| Compound | Symmetry | System | Method | Remark | Result |
|---|---|---|---|---|---|
| β-phase Si$_{3}$N$_{4}$ (0001) surface with areal densities of 6.0 NH$_{2}$/nm² and 6.0 NH/nm² | - | band of the Si-N stretch of NH2 bonded to Si (mixed with the motion of the slab's own bonds; 4 modes per cell) at the reacting site before the step N-H* + SiMe3(NMe2) → N-SiMe2(NMe2)* + CH4, computational cell 1.5 nm² in area | r2SCAN+rVV10 | - | avg. bond length (stretching bonds) 1.728 angstrom; Cartesian IFC between the bonded atoms in the bond direction 20.2 eV/Å² |
| In-Zn-O in the amorphous phase (In:Zn at. ratio 1:3) | - | Zn atom (bonded to 4 O; 3.71 Å from the defect) at an O vacancy (charge +2; the missing O was bonded to 1 In and 3 Zn; nearest metals Zn at 2.2 Å, Zn at 2.2 Å, In at 2.6 Å, Zn at 2.6 Å and Zn at 3.5 Å) | DFT (r2SCAN) | such values missed their lab check; a learned potential made the glass | ⁶⁷Zn NMR quadrupolar coupling parameter C_Q 25.9 MHz; electric field gradient asymmetry parameter 0.41 |
| SiO2 on the polar faces of GaN | - | added F atom (bonded to 2 Ga at 1.93 to 1.95 Å with an angle of 145°; 0.2 Å into the GaN from the interface at the Ga face (0001) of GaN) at an N vacancy with added F (charge 0; 0.2 Å into the GaN from the interface at the Ga face (0001) of GaN) in a stack | hybrid DFT (HSE06) | one small model of the interface | fluorine partial atomic charge (IAO scheme, ground state) -0.45 e |
| oxygen vacancy (V_O) close to the interface between amorphous Hf$_{0.5}$Zr$_{0.5}$O$_{2}$ and amorphous SiO$_{2}$ | - | 5.4 Å into the amorphous SiO2 from interface 1, total charge 0, reaction: Si-Si + H2 → Si-H + H-Si | r2SCAN+rVV10 | one path at one site in one model; the products have a lower arrangement; not checked against measurements | formation energy of the final state from the neutral site and gas-phase H$_{2}$ 1.45 eV |
| bare hexagonal La2O3(0001) | - | gain peak (mostly the rock of CH3 bonded to N; the lower in wavenumber of 2 such) in the infrared difference spectrum (after less before, reacting groups only, field normal to the surface, 20 cm-1 line width) of the step SiMe3(NMe2) → SiMe3* + NMe2*, 1.2 nm² cell | r2SCAN+rVV10 | such values missed their lab check in r2SCAN+rVV10; the product may have lower forms | ω$_{harm}$ 1135 cm-1 |
| Ga-Zn-O in the amorphous phase (Ga:Zn at. ratio 1:2) | - | O atom (bonded to 1 Ga and 2 Zn; 3.10 Å from the defect) at an O vacancy (charge 0; the missing O was bonded to 1 Ga and 3 Zn; nearest metals Zn at 1.4 Å, Ga at 1.7 Å, Zn at 1.9 Å, Zn at 2.4 Å and Zn at 3.4 Å) | DFT (r2SCAN) | not checked against measurements; a learned potential made the glass; with the core hole its sign may differ | initial-state contribution to the O 1s binding energy shift from the average over O atoms in the defect-free film 0.15 eV; initial-state contribution to the O 1s binding energy shift, referenced to the same atom with no defect present -0.13 eV |
| alpha-quartz silicon(IV) oxide | #154 | (As$_\text{Si}$ + Hf$_\text{Si}$) complex, charge 0, spin 1/2, about C1 symmetry, nucleus: O with 1 As at 1.72 Å and 1 Hf at 1.97 Å, 1.72 Å from the atom with the most spin | hybrid DFT (HSE06) | this charge is never the stable one | p-orbital spin population in the atom's PAW sphere 0.021 electrons |
| F-covered bixbyite In$_{2}$O$_{3}$(111) with 3.4 F atoms per nm² | - | reaction In* + 3 F* + Htfac(g) → In vacancy + InF2(tfac)(g) + HF(g) (tfac = trifluoroacetylacetonate) at a top In atom (originally bonded to 3 O and 3 F), periodic surface cell, 1.78 nm² in area | rev-vdW-DF2//r2SCAN+rVV10 | r2SCAN+rVV10 missed its lab check on which materials etch | energy of the overall reaction per atom removed 4.86 eV |
| Si self-diffusion in bulk diamond-cubic Si | - | defect charge state 0 | DD-PBE0 | not checked against measurements; not relaxed in its magnetic state | migration barrier of the Si vacancy 0.33 eV |
| bare rutile GeO2(110) | - | ordered monolayer of the alcohol C18H38O (R-OH → RO* + H*, R = octadecyl, H* on a surface anion), 4.2 molecules per nm², 3 per cell | optB88-vdW on rev-vdW-DF2 geometries | not checked against measurements; sensitive to the slab's thickness; protons moved, so the layer isn't quite the equation's product | monolayer formation energy per molecule from the uncoated substrate and the vapor (negative values favorable) -3.37 eV |
| yttrium and chlorine co-doped monoclinic ZrO$_{2}$ (P21/c) with cation-site and anion-site dopant fractions of 6.25% and 3.12% respectively | - | σ = 0, single SQS configuration, Zr$_{30}$Y$_{2}$O$_{62}$Cl$_{2}$ | r2SCAN+rVV10 | not checked against measurements | ε$_{∞}$ (mean) 4.91 |
| an O vacancy with added H and F near the interface of monoclinic HfO2(001) on amorphous SiO2 | - | 0.2 Å into the monoclinic HfO2 from interface 1 | DFT (r2SCAN) | one site in one model; the defect moves or rebonds away from this site; includes a wider rearrangement of the stack; not checked against measurements | passivation reaction energy (negative if exothermic) exchanging atoms with H2 molecules and F2 molecules (Fermi level at mid-gap of monoclinic HfO2) -3.81 eV; passivation reaction energy (negative if exothermic) from HF (Fermi level at mid-gap of monoclinic HfO2) -0.99 eV |
| ring fragment cyclo[CH(Si)CHCHCHCH] adsorbed on the Si-terminated Mo$_{5}$Si$_{3}$(110) facet | - | - | RPBE//rev-vdW-DF2 | the same calculation in rev-vdW-DF2 missed its lab check; some starts fell apart, so it may be short-lived | formation energy referenced to gas-phase SiH$_{4}$, CH$_{4}$ and H$_{2}$ 6.35 eV |
| ruthenia (RuO$_{2}$) | #136 | rutile type, shear system (001)[010], other stress components held at zero | DFT (r2SCAN) | - | true stress in shear at 35.9% strain 34.5 GPa; true stress in shear at 36.8% strain 31.9 GPa; true stress in shear at 38.5% strain -7.92 GPa |
| zinc-blende ZnS(110), with one H2S for each top Zn, a third of them split into SH and H | - | band of the bend of SH bonded to Hf and Zn (the 3rd highest in wavenumber of 4 such; one mode per cell) at the reacting site after the step S-H* + HfCl4 → S-HfCl3* + HCl, 1.2 nm² cell | DFT (PBEsol) | not checked against measurements; the product may have lower forms | infrared intensity per cell for polarization perpendicular to the surface 0.2 km/mol |
| amorphous In-Ga-Zn oxide (In:Ga:Zn = 3:1:1) | - | O atom (bonded to 2 In and 1 Ga; 3.52 Å from the defect) at interstitial H (charge -1; as a hydroxyl; nearest metals Zn at 2.3 Å, In at 2.4 Å, In at 2.5 Å, In at 3.0 Å and In at 3.2 Å) | LAK on r2SCAN geometries | such values missed their lab check; a learned potential made the glass; it may ionize in a larger cell; metals trap two of the electrons, and in HSE06 such forms are almost never as stable as charge +1 | ¹⁷O quadrupole coupling constant (C_Q) 4.34 MHz |
| trinickel aluminide (Ni$_{3}$Al) | #221 | randomly distributed substitutional Ni on Al sites, defect concentration 23% on the Al sublattice, 5.8 per 100 sites overall, FM starting configuration | DFT (PBEsol) | - | crystal density 8.13 g cm⁻³; relative volume difference from the pristine crystal with the same number of sites (uncertain by 0.5 percentage points or more) -1.1 % |
| beta-gallium sesquioxide | #12 | Pd$_\text{Ga}$, charge -1, spin 1, on the Ga site with 6 O at a mean 2.00 Å, about Cs symmetry, nucleus: Pd with 6 O at 2.12 to 2.24 Å, part of the defect and with the most spin | PBEsol on HSE06 geometries | transition-metal guests' couplings missed their lab check; the orbital term is left out, and may be large | ¹⁰⁵Pd isotropic hyperfine coupling constant A$_{iso}$ 56.3 MHz; ¹⁰⁵Pd axial hyperfine constant b (with A∥ = a + 2b) 3.03 MHz |
| CHNC* on Al/Ru-terminated RuAl(110) | - | - | rev-vdW-DF2 | - | adsorbate net charge from Bader charge analysis -0.79 e; work function shift on adsorption at 1 adsorbate per 1.01 nm² 0.08 eV; upper end of the adsorbate's harmonic vibrational spectrum 2918 cm-1 |
| boron nitride (BN) | #216 | (C$_\text{N}$ + H$_\text{i}$) complex, charge -1, spin 1/2, about Cs symmetry, nucleus: H with 1 N at 1.04 Å and 1 B at 1.39 Å, part of the defect, 1.39 Å from the atom with the most spin | hybrid DFT (HSE06) | this charge is never the stable one | ¹H A-tensor principal component of least magnitude -20.3 MHz; median-magnitude eigenvalue of A(¹H) -21.9 MHz; ¹H A-tensor principal component of greatest magnitude 54.8 MHz |
| monolayer MoS$_{2}$ with 5.7 × 10¹⁴ cm⁻² of adsorbed hydrogen | - | removal of one surface atom as H2S(g), periodic surface cell, 1.40 nm² in area | rev-vdW-DF2//r2SCAN+rVV10 | not checked against measurements; a rebuilt layer, which a real surface needn't reach; an upper bound; its electronic state is in doubt | E$_{removal}$ (easiest site found, any ligands from the surface) 0.38 eV |
| amorphous SiO2 between Ru(0001) electrodes with 1.1 more O per nm² | - | O atom (bonded to 1 Si at 1.60 Å and 1 Ti at 1.85 Å with an angle of 140°; bonded to the added Ti; 3.4 Å into the amorphous SiO2 from the electrode's outer plane) at Ti on Si's site (2.6 Å into the amorphous SiO2 from the electrode's outer plane) in a stack | LAK ΔSCF on r2SCAN geometries | atoms' shifts narrowly missed their lab check; one small model of the interface | O 1s chemical shift relative to the same atom in the absence of the defect -1.35 eV |
| HCOOH(a) → HCO(a) + OH(a) on Ru(10$\bar{1}$5) precovered with 5.9 × 10¹⁴ C$_{2}$H$_{5}$/cm² | - | slab area 1.35 × 10⁻¹⁴ cm² per cell | harmonic transition-state theory on r2SCAN+rVV10//rev-vdW-DF2 | the same calculation in rev-vdW-DF2 missed its lab check on clean surfaces' barriers; the layer rearranges into a higher form than its reference, and a lower one may exist; the layer rearranges into a lower form than its reference; the layer has a lower arrangement that the search missed; the barrier may be too high, as the path starts above the reactants' lowest state; the search may have missed a lower arrangement of the layer | log10 of the reverse rate constant in s⁻¹ at 300 °C, per site at unit coverages -0.8 |
| amorphous In-Ga oxide (In:Ga = 3:1) | - | mean spectrum of 8 random O atoms, defect-free, quenched sample 8, 1 eV broadening, energy scale calibrated to ZnO's measured peak | LAK with a full core hole on r2SCAN geometries | not checked against measurements; a learned potential made the glass | σ$_{peak}$ (O K-edge absorption, 1st of 2 peaks) 0.91 Mb; oxygen K-edge photoabsorption cross section at peak 2 of 2 0.72 Mb |
| shorted parallel-plate capacitor made of (0001)-oriented WZ Al$_{0.67}$Sc$_{0.33}$N and (111)-oriented, titanium-terminated TiN electrodes | - | 8 cation planes thick, ordered alloy with zigzag chains of the rarer cation, rock-salt TiN strained to fit the film, abrupt single-domain model, with 1/3 N removed and 1/3 O added for each outermost cation at its top interface | PBEsol with a finer k-mesh on r2SCAN+rVV10 geometries | not checked against measurements; the electrode is strained by up to 5.6% | up-polarity energy with respect to down polarity -0.65 J/m^2 |
| 4H-carborundum | - | substitutional Cl on the C site complexed with substitutional vanadium on the Si site, on the quasi-cubic site of C and the quasi-cubic site of Si, net spin 3 μB at charge +1 and 2 μB at charge 0 | hybrid DFT (HSE06) | the spin is unsure; depends on the cell's size | (+/0) defect level above the top of the valence band 2.67 eV; (+/0) defect level below the bottom of the conduction band 0.47 eV |
| amorphous mixed oxide of indium, gallium and zinc in the atomic proportions 2:3:1 | - | Ga atom (bonded to 4 O; 3.42 Å from the defect) at an O vacancy (charge 0; the missing O was bonded to 2 Ga and 1 Zn; nearest metals Ga at 1.6 Å, Ga at 1.7 Å, Zn at 2.7 Å, Ga at 3.4 Å and Zn at 3.5 Å) | DFT (r2SCAN) | such values missed their lab check; a learned potential made the glass | ⁷¹Ga quadrupole coupling C_Q (eQV_zz/h) 10.0 MHz; electric field gradient asymmetry parameter 0.51 |
| vacant O site near the interface of SiO$_{2}$ on the (001) surface of Si$_{0.75}$Ge$_{0.25}$ strained to Si | - | 5.7 Å into the amorphous SiO2 from interface 1, total charge 0, reaction: Si-Si + NH3 → Si-NH2 + H-Si | r2SCAN + transition-state theory with a kT/h prefactor | one path at one site in one model; an end point may not be fully relaxed; may include a change elsewhere in the stack; not checked against measurements | log10(k$_{f}$/s⁻¹) with zero-point energy correction at 125 °C -1.9; log10(k$_{f}$/s⁻¹) with zero-point energy correction at 400 °C 4.4; log10 of the ZPE-corrected reverse rate constant in s⁻¹ at 125 °C -16.6; log10 of the ZPE-corrected reverse rate constant in s⁻¹ at 400 °C -4.3 |
| initially bare W(110), after adding 14.2 F per nm² | - | one impact of a neutral 25 eV Ar atom, incident along the normal, on a line that passes 1.68 Å from F 1.6 Å above the top and 1.37 Å from F 1.3 Å above the top, slab at 0 K, depths below the host's highest atom, negative above it | r2SCAN molecular dynamics | one trajectory, not a mean | distance of the incident particle from the nearest target atom 1.2 fs into the simulation 3.24 angstrom; distance of the incident particle from the nearest target atom 7.1 fs into the simulation 2.71 angstrom; distance of the incident particle from the nearest target atom 13 fs into the simulation 2.25 angstrom; distance of the incident particle from the nearest target atom 19.1 fs into the simulation 1.87 angstrom; distance of the incident particle from the nearest target atom 27.1 fs into the simulation 1.87 angstrom; distance of the incident particle from the nearest target atom 38.5 fs into the simulation 2.00 angstrom |
| borosilicate glass with four B to 15 Si (modelled as Si30B8O72) | - | reaction B-O + HCl → B-Cl + H-O of one molecule with one B-O bond, at one 1.36 Å bond picked as typical, with the attacked B bonded to 3 O, and the leaving O to 1 B and 1 Si at an angle of 143° to the bond | r2SCAN+rVV10 | this method missed its lab check on reaction energies; the glass is a bond-switching model | Δ$_{r}$G at 25 °C and gas partial pressures of 1 bar each 1.15 eV; Δ$_{r}$G at 400 °C and gas partial pressures of 1 bar each 1.70 eV; Δ$_{r}$G at 900 °C and gas partial pressures of 1 bar each 2.40 eV |
| gas-phase ligand-exchange reaction InCl$_{3}$ + GeH$_{4}$ → InHCl$_{2}$ + GeH$_{3}$Cl | - | - | ωB97X-D3(BJ) | - | reaction entropy change ΔS at 298 K and a pressure of 1 bar 22.5 J/(mol K); ZPE contribution to the enthalpy of reaction -0.3 kJ mol⁻¹ |
| Ga-Zn-O in the amorphous phase (Ga:Zn at. ratio 1:1) | - | Ga atom (bonded to 4 O; 3.91 Å from the defect) at an O vacancy holding two H (charge 0; as two H on metals; the missing O was bonded to 2 Ga and 1 Zn; nearest metals Ga at 1.7 Å, Ga at 2.9 Å, Ga at 3.1 Å, Zn at 3.6 Å and Ga at 3.7 Å) | LAK on r2SCAN geometries | such values missed their lab check; a learned potential made the glass; includes a lasting rearrangement of the glass | ⁷¹Ga quadrupole coupling C_Q (eQV_zz/h) -12.1 MHz |